{"formula": "HfO2(001) (monoclinic, clean surface)", "case": "C atom (bonded to 3 H and Al; one of 2 alike) of intact adsorbed AlMe2(OiPr), areal coverage of 0.95 per square nanometer", "xc": "r²SCAN ΔSCF on r²SCAN+rVV10 geometries", "remark": "not checked against measurements; the surface is metastable, as it has a lower form; at best metastable, as a reacted form is lower; a bond of the surface opens", "C 1s XPS chemical shift vs. gas-phase DMAI (its C bonded to 3 H and Al) [eV]": -1.08, "initial-state part of the C 1s shift (relative to C bonded to 3 H and Al in gaseous AlMe2(OiPr)) [eV]": -0.08, "ΔEFS(C 1s) relative to C bonded to 3 H and Al in gaseous AlMe2(OiPr) [eV]": -1.00}
{"formula": "gaseous SnCl2(SMe2)", "case": "name: dichloro(dimethyl sulfide)tin", "xc": "G0W0@ωB97X-D3(BJ)//ωB97X-D3(BJ)", "remark": "not checked against measurements", "electron binding energy of occupied level 14, numbered downward from the highest with degenerate levels taken together [eV]": 23.7, "electron binding energy of occupied level 15, numbered downward from the highest with degenerate levels taken together [eV]": 23.8, "electron binding energy of occupied level 16, numbered downward from the highest with degenerate levels taken together [eV]": 26.2}
{"formula": "wurtzite GaN", "sg": "P6_3mc, no. 186", "case": "iron–fluorine defect pair (Fe_Ga–F_N), charge +1, spin 2, about Cs symmetry, nucleus: Fe with 3 N at 1.94 to 1.95 Å, part of the defect and with the most spin", "xc": "PBEsol on HSE06 geometries", "remark": "transition-metal guests' couplings missed their lab check; the orbital term is left out, and may be large", "⁵⁷Fe Fermi contact coupling [MHz]": -12.9, "axial component T of the ⁵⁷Fe hyperfine tensor (A∥ = a_iso + 2T) [MHz]": -3.86}
{"formula": "amorphous In-Ga oxide (In:Ga = 1:1)", "case": "In atom (with a share of the trapped electrons; neighbours O at 2.10, 2.13, 2.15 and 2.18 Å; nearest metal In at 2.93 Å; 1.54 Å from the defect) at an O vacancy with one H 3.7 Å away (charge -1; as H on metal; the missing O was bonded to 1 In and 2 Ga; the metals nearest to the vacant site are In at 1.5 Å, In at 2.0 Å, In at 2.4 Å, In at 3.3 Å and Ga at 3.3 Å)", "xc": "r2SCAN meta-GGA", "remark": "such values missed their lab check, which had only other elements; a learned potential made the glass; it may ionize in a larger cell; metals trap two of the electrons, and in HSE06 such forms are almost never as stable as charge +1", "¹¹⁵In quadrupolar coupling constant C_Q [MHz]": 227, "electric-field-gradient (EFG) asymmetry η": 0.77}